r²SCAN on HSE06 geometries gives Cr on In's site in bixbyite In2O3 in Ia-3 (charge +1, spin 1, on the In site with 6 O at a mean 2.19 Å, about C2 symmetry, nucleus: In with 6 O at 2.11 to 2.26 Å, 3.83 Å from the atom with the most spin, mean of 2 alike) a C_Q(¹¹⁵In) of -148 MHz and a local spin population from Voronoi analysis of 0.000 electrons.